[PBEsol + harmonic transition-state theory on rescaled r²SCAN geometries and vibrations] ScAl [Pm-3m], migration of the F interstitial, HF/H₂ atmosphere at 1 bar per gas, treated as a dilute solid solution with no compound precipitation (remark: not checked against measurements; beyond the dilute limit, so only a formal value): log10 permeability in atoms/(m·s) at 100 °C = 6.1
[PBEsol + harmonic transition-state theory on rescaled r²SCAN geometries and vibrations] TaC [Fm-3m], migration of the O interstitial, H₂O/H₂ atmosphere at 1 bar per gas, treated as a dilute solid solution with no compound precipitation (remark: not checked against measurements): log10 permeability in atoms/(m·s) at 100 °C = -53.5, log10 permeability in atoms/(m·s) at 400 °C = -20.6, log10 permeability in atoms/(m·s) at 800 °C = -5.2